First-principles data

Within scalar-relativistic r2SCAN, a two-atom system of uncharged Ca and Zr in free space (lowest-lying electronic state obtained) is found to have an energy of the next electron configuration found above the lowest (0.25 Å apart) of 0.03 eV, an energy of the next electron configuration found above the lowest (0.3 Å apart) of 0.05 eV, an energy of the next electron configuration found above the lowest (0.35 Å apart) of 0.28 eV, an energy of the next electron configuration found above the lowest (0.4 Å apart) of 0.41 eV, an energy of the next electron configuration found above the lowest (0.45 Å apart) of 0.45 eV and an energy of the next electron configuration found above the lowest (0.5 Å apart) of 0.91 eV. An O atom (bonded to 2 In and 2 Zn; 3.21 Å from the defect) at interstitial H (charge -1; as a hydroxyl; nearest metals Zn at 2.5 Å, In at 2.6 Å, In at 2.8 Å, In at 2.9 Å and In at 2.9 Å) in amorphous In-Zn oxide (In:Zn = 5:1) was studied in HSE06 on r2SCAN geometries (remark: such values missed their lab check; a learned potential made the glass; it may ionize in a larger cell; metals trap two of the electrons, and in HSE06 such forms are almost never as stable as charge +1; includes a lasting rearrangement of the glass), where its quadrupole coupling C_Q of ¹⁷O equals 2.42 MHz. Within PBEsol + Boltzmann transport with a constant mean free path, YIr2Si2 (P4/nmm) (r2SCAN structure) (remark: not checked against measurements) is found to have a transverse orbital magnetoresistance Δρ/ρ (averaged over three axes, with field times mean free path at 100 T nm) of 1.5 %, a transverse orbital magnetoresistance Δρ/ρ (averaged over three axes, with field times mean free path at 1000 T nm) of 43 %, a longitudinal orbital magnetoresistance Δρ/ρ (averaged over three axes, with field times mean free path at 100 T nm) of 0.51 % and a longitudinal orbital magnetoresistance Δρ/ρ (averaged over three axes, with field times mean free path at 1000 T nm) of 8.7 %. gaseous PtI4 (name: platinum tetraiodide) was studied in ωB97X-D3(BJ), where its Pt-I distance (center to ligand) equals 2.520 Å, its smallest I-Pt-I angle equals 95 degrees and its largest I-Pt-I angle equals 145 degrees. the gas-phase reaction WF6 + HOSiH2OSiH2OH → W(OSiH2OSiH2OH)F5 + HF (path: proton relay through the neighboring OH; second reactant: a molecular model of a pair of neighbouring silanols; surface modeled: silica) was studied in r2SCAN-D4//ωB97X-D3(BJ) (remark: not checked against measurements; the direct proton transfer may be lower), where its activation enthalpy at 298 K (from separated reactants, singlet path) equals 38.1 kJ/mol. rutile TiO2 with 1 Al for Ti and 1 P for Ti in 8 formula units (lowest arrangement found, stress-free, space group P1, the ideal rutile cell's axes a ≤ b) was studied in PBEsol on r2SCAN+rVV10 geometries (remark: not checked against measurements), where its mean Born effective charge of Ti along a equals 5.05 e, its mean Born effective charge of Ti along b equals 5.39 e, its mean Born effective charge of Ti along c equals 6.67 e, its mean Born effective charge of P along a equals 4.44 e, its mean Born effective charge of P along b equals 4.16 e and its mean Born effective charge of P along c equals 4.44 e. the gas-phase reaction Sn(NEtMe)4 + NH3 → Sn(NH2)(NEtMe)3 + HNEtMe was studied in transition-state theory on PBE0-D3(BJ) (remark: not checked against measurements; the barrier from the reactants' complex may be much higher), where its log10 of the rate per molecule in s⁻¹ under 100 Pa of the co-reactant (200 °C) equals -1.8, its log10 of the rate per molecule in s⁻¹ under 100 Pa of the co-reactant (300 °C) equals -1.2 and its log10 of the rate per molecule in s⁻¹ under 100 Pa of the co-reactant (400 °C) equals -0.7. Within hybrid DFT (HSE06), Cu on In's site in bixbyite In2O3 (Ia-3) (charge +1, spin 3/2, on the In site with 6 O at a mean 2.18 Å, about C1 symmetry, nucleus: In with 6 O at 2.11 to 2.26 Å, 3.97 Å from the atom with the most spin) (remark: the ground state is unsure; the isotropic part lacks core polarization) is found to have a principal ¹¹⁵In hyperfine value (smallest in size) of -50.6 MHz, a principal ¹¹⁵In hyperfine value (middle in size) of -52.0 MHz and a principal ¹¹⁵In hyperfine value (largest in size) of -54.7 MHz. the aqueous cleavage of the Si-C bond of Si(OH)3-CH2NH2 (a cluster model of a low-k film, as made or after a plasma) by water (+3 explicit H2O, pure H2O, associative) was studied in ωB97M-V/C-PCM//B3LYP-D4 (remark: this method missed its lab check), where its Gibbs energy barrier at 25 °C (largest rise from the reactants or any minimum reached first) equals 98.0 kJ/mol and its log10 of the Eyring rate per bond in s⁻¹ (25 °C, in pure water) equals -4.4. Within HSE06 on r2SCAN geometries, an O atom (of a hydroxyl; neighbours Ga at 1.88 Å (which has 5 O), Ga at 1.95 Å (6 O); H at 1.004 Å; 1.0 Å from the defect) at interstitial H (charge -1; as a hydroxyl; nearest metals Ga at 2.3 Å, Ga at 2.4 Å, In at 2.6 Å, Ga at 2.8 Å and Ga at 3.0 Å) in non-crystalline In-Ga oxide of metal composition In:Ga = 1:5 (remark: such values missed their lab check; a learned potential made the glass; metals trap two of the electrons, and in HSE06 such forms are almost never as stable as charge +1) is found to have a quadrupole coupling C_Q of ¹⁷O of 5.61 MHz and a field-gradient asymmetry η of 0.51. Within TASK, V_N near the Si$_3$N$_4$/Si(001) interface (interface 2, depth 4.3 Å into a-Si$_3$N$_4$, 3 silicon neighbors) (remark: one site in one model; one charge is only metastable; the same calculation in HSE06 missed its lab check) is found to have a transition level above valence band of Si (0/-1) of 1.32 eV. Within r2SCAN+rVV10, the ligand transfer F* + HCl → Cl* + HF, which hands Cl to a top Al atom (originally bonded to 4 F and 2 O) on amorphous AlOF (1.39 nm² cell) (remark: this method missed its lab check on barriers; a higher saddle may lie on the way; one site of one small amorphous model; the barrier may be largely the molecule's release from another site; the saddle may be that of another motion; the starting site has a lower form) is found to have an activation barrier (from the adsorbed state) of 0.89 eV, a transition-state energy (relative to the separated reactants) of 0.19 eV, a reverse barrier (from an intermediate) of 0.57 eV and an overall barrier (largest rise from any state to a later one, desorption included) of 1.03 eV. Within harmonic transition-state theory on optB88-vdW//rev-vdW-DF2, the reaction CNH2* → NH2* + C* on Si-terminated NbSi2(10-12) (remark: the same calculation in rev-vdW-DF2 missed its lab check on barriers; the surface itself rearranges) is found to have a log10 of the forward rate constant in s⁻¹ (200 °C) of 2.1, a log10 of the forward rate constant in s⁻¹ (300 °C) of 4.1 and a log10 of the forward rate constant in s⁻¹ (400 °C) of 5.5. the gas-phase reaction PH2(NMe2) → PH2 + NMe2 was studied in ωB97M-V//PBE0-D3(BJ) (remark: not checked against measurements), where its bond dissociation enthalpy at 298 K equals 280.6 kJ/mol, its Gibbs energy of reaction at 298 K and 1 bar equals 230 kJ/mol, its Gibbs energy of reaction at 500 K and 1 bar equals 196 kJ/mol and its Gibbs energy of reaction at 700 K and 1 bar equals 162 kJ/mol. The removal of one surface atom as TiCl4(g) on hydroxylated anatase TiO$_2$(001) at 4.7 terminal OH per 100 Å² after adsorbing 4.7 HCl per 100 Å² (1.28 nm^2 surface supercell) was studied in HSE06//r2SCAN+rVV10 (remark: not checked against measurements; an upper bound), where its removal energy (at the easiest site found, with any ligands taken from the surface) equals 3.32 eV. Within r2SCAN+rVV10, Hf$_{0.5}$Zr$_{0.5}$O$_2$ in the tetragonal P42/nmc phase with 3.12% lutetium and 3.12% tantalum substitution on the cation sublattice (zero stress, one Hf$_{15}$Zr$_{15}$LuTaO$_{64}$ special quasirandom structure (SQS)) is found to have a density of 8.451 g/cm³ and an effective polar phonon frequency of 148 cm-1. Within r2SCAN+rVV10, the reaction O-H* + MoO2Cl2 → O-MoO2Cl* + HCl at a full inhibitor layer of benzotriazole (bound by benzotriazole + OH* → C6H4N3* + H2O; 2.1 per nm²), less one molecule per cell, on a-SiO$_2$ with an OH site density of 4.1 sites/nm² (simulation cell cross-section 1.45 nm²) (remark: one patch of a glass that a learned potential made; the reference layer relaxed to a lower form; the slab has a lower form) is found to have a reacting H-Cl distance at the transition state of 1.54 Å, a reacting Mo-O distance at the transition state of 2.00 Å, a reacting O-H distance at the transition state (shortest of 3) of 1.05 Å, a reacting O-H distance at the transition state (longest of 3) of 1.42 Å and a reacting Mo-Cl distance at the transition state of 2.66 Å. Within LAK + Boltzmann transport with a constant mean free path, alpha-MgPd$_3$ (r2SCAN-optimized geometry) (remark: the same calculation in r2SCAN missed its lab check; the mean Hall coefficient's sign depends on the scattering that is assumed) is found to have an ordinary weak-field Hall coefficient at 295 K (negative if electron-like) (field along a) of 0.928 ×10⁻¹⁰ m³/C, an ordinary weak-field Hall coefficient at 295 K (negative if electron-like) (field along c) of -0.383 ×10⁻¹⁰ m³/C and an ordinary weak-field Hall coefficient at 295 K (negative if electron-like) (averaged over directions) of 0.491 ×10⁻¹⁰ m³/C. Within r2SCAN+rVV10, tricarbonyl(trimethylenemethane)ruthenium adsorbed on a full inhibitor layer of ethanol (bound by EtOH → C2H5O* + ½ H2; 6.7 per nm²) on clean TiN(100) (simulation cell cross-section 1.78 nm²) (remark: its electronic state is in doubt) is found to have a shortest distance from the molecule's H to an inhibitor's H of 2.25 Å, a height of the precursor's Ru above the undisturbed layer's top heavy atom of 3.6 Å and a net Bader charge of the adsorbed molecule of -0.01 e. Within r2SCAN+rVV10, the reaction Hf-N + NH3 → Hf-NH2 + H-N of one molecule with one Hf-N bond in amorphous Hf2Si2O5N2 (at one 2.33 Å bond picked as typical, with the attacked Hf bonded to 6 O and 1 N, and the leaving N to 1 Si and 3 Hf at angles of 90°, 101° and 114° to the bond) (remark: a learned potential made the glass; other bonds change too; includes a lasting rearrangement of the glass) is found to have a zero-point correction to the energy of the molecule beside the bond before it reacts (relative to the free gas and the empty glass) of 0.15 eV, a zero-point correction to the transition-state energy (relative to the free gas and the empty glass) of 0.02 eV and a zero-point correction to the reaction energy (from the free gas and the empty glass) of 0.12 eV. Within DFT (r2SCAN), O vacancy with added N near the amorphous HfO$_2$/amorphous InGaZn$_4$O$_7$ interface (distance from interface 1 into the amorphous InGaZn$_4$O$_7$: 6.7 Å) (remark: one site in one model; includes a wider rearrangement of the stack; not checked against measurements) is found to have a binding energy (positive if bound) relative to a free N atom (charge +1 before and after) of 4.00 eV. the Rh(110)/wz-Al$_{0.67}$Sc$_{0.33}$N(0001)/Rh(110) heterostructure under short-circuit conditions (film thickness: 8 cation planes, alloy order: zigzag minority-cation chains, electrodes: fcc Rh strained to the film, interfaces: abrupt, single domain, plane order: tail to head of P) was studied in r2SCAN+rVV10 (remark: not checked against measurements; the electrode is strained by up to 5.0%), where its mean cation Bader charge in cation plane 7 equals 2.23 e and its mean cation Bader charge in cation plane 8 equals 2.14 e. A C atom (in a molecule with no bond to the surface; bonded to 3 C and Ru; one of 2 alike) of intact adsorbed Ru(EtCp)2 on InGaZnO$_4$ (amorphous, 6.9 surface OH per nm²) (adsorbate coverage of 0.86 per nm²) was studied in r2SCAN ΔSCF on r2SCAN+rVV10 geometries (remark: its lab check passed, but had no case like this; one small patch, and a learned potential made the glass; the surface is metastable, as it has a lower form), where its core-level C 1s binding energy (from the vacuum level of the adsorbate-free surface, calibrated to one measured line) equals 289.55 eV. Within HSE06 on r2SCAN geometries, the P-4m2 phase of Si$_3$Ge in which nitrogen substitutes for 12.5% of the germanium atoms (1.5×10²¹ dopants per cm³) (ordered alloy, periodic array of neutral dopants, at the undoped r2SCAN lattice, site symmetry m, no spin-orbit coupling) (remark: not checked against measurements; another form is close in energy, and other methods may prefer it) is found to have a computed gap between the doped cell's filled and empty bands (at the sampled k-points) of 0.496 eV. Within DFT (r2SCAN), an O vacancy (charge +1; the missing O was bonded to 1 In and 2 Ga; nearest metals Ga at 1.8 Å, Ga at 2.0 Å, In at 2.3 Å, Ga at 3.4 Å and Zn at 3.6 Å) in amorphous In-Ga-Zn oxide (In:Ga:Zn = 2:3:1) (remark: not checked against measurements; a learned potential made the glass; this form is never the stable one in HSE06) is found to have a standard deviation of the whole ESR pattern from In, Ga and H hyperfine splittings of 79.3 mT, a standard deviation of the whole ESR pattern from In, Ga and H hyperfine splittings (without the nucleus that adds most) of 19.1 mT and a participation ratio of the spin (as a share of a cell of about 170 atoms) of 0.041. the reaction RuO(cymene)* → Ru(cymene)* + O* on Ru(10-15) (cymene: p-cymene) was studied in harmonic transition-state theory on rev-vdW-DF2 (remark: this method missed its lab check on barriers; a bond is so stretched that an adsorbate may be little more than its pieces; the barrier may be far too high, as the path may not begin at the reactant's lowest pose), where its log10 of the forward rate constant in s⁻¹ (200 °C) equals 7.6, its log10 of the forward rate constant in s⁻¹ (300 °C) equals 8.6 and its log10 of the forward rate constant in s⁻¹ (400 °C) equals 9.3. Within r2SCAN-D4//ωB97X-D3(BJ), the process MgO(g) + e⁻ → Mg⁺(g) + O(g) + 2e⁻ (remark: not checked against measurements) is found to have a thermochemical threshold energy at 0 K of 9.99 eV. Within LAK + defect scattering theory, Rh$_\text{Ru}$ in RuAl (Pm$\bar{3}$m) (remark: not checked against measurements) is found to have a residual resistivity in the dilute limit of 0.731 μΩ cm per at.%. C on Si's site near the interface of nitrided SiO2 on the polar faces of 4H-SiC (5.8 Å into the 4H-SiC from interface 1, the Si face, (0001), of 4H-SiC against nitrided SiO2, at a site bonded to 4 C, Fermi level at the VBM of 4H-SiC, against graphite and Si) was studied in HISS (remark: one site in one model; not checked against measurements), where its formation energy (charge +2) equals 4.04 eV, its formation energy (charge +1) equals 3.69 eV, its formation energy (charge 0) equals 3.91 eV, its formation energy (charge -1) equals 7.69 eV and its formation energy (charge -2) equals 11.52 eV. Ta$_\text{Zr}$ in m-ZrO$_2$ (lowest-energy configuration for each charge state) was studied in DD-r2SCAN (remark: the supercell may bias an open shell's anisotropy; not checked against measurements), where its slope of the formation energy with tensile biaxial strain in the (001) plane (charge 0) equals 59 meV/% and its slope of the formation energy with tensile strain under uniaxial stress along [100] (charge 0) equals 9 meV/%. The (Mn$_\text{Au}$ + V$_\text{Au}$) complex in Au (in the energetically most favorable arrangement on its migration route) was studied in DFT (PBEsol) (remark: a rival form or path lies close; this method missed its lab check), where its lowest principal value of the elastic dipole (positive if it expands the crystal) equals -10.2 eV, its middle principal value of the elastic dipole (positive if it expands the crystal) equals -10.1 eV and its highest principal value of the elastic dipole (positive if it expands the crystal) equals -10.1 eV. the gas-phase dissociative ionization e⁻ + (CH2SiCl2)2 → C2H3Cl4Si2⁺ (SMILES Cl[Si]1(Cl)[CH][Si](Cl)(Cl)C1) (rearranged) + H + 2 e⁻ (parent molecule: 1,1,3,3-tetrachloro-1,3-disilacyclobutane) was studied in CCSD(T)//ωB97X-D3(BJ) (remark: not checked against measurements), where its thermochemical threshold energy at 0 K equals 12.71 eV.